Calculated properties

MACE-MPA-0 (machine-learned potential) predicts that Sc₃Cu₂Zn (P4/mmm) (remark: without LO-TO splitting) has a top optical phonon of 166 cm⁻¹.
r2SCAN meta-GGA predicts that AgZnScSe3 (Cm) (on the lattice of AgZnGaSe3) (remark: without LO-TO splitting) has a top optical phonon of 323 cm⁻¹.
DFT (PBEsol) gives ScRh3B2 (P6/mmm) (+4.5% shear strain between [0001] and [1-100]) (remark: without LO-TO splitting) a top optical phonon of 675 cm⁻¹.
DFT (PBEsol) predicts that BaIn₂O₄ (Fd3̄m) (pressurized to 4.5 GPa) (remark: without LO-TO splitting) has a top optical phonon of 605 cm⁻¹.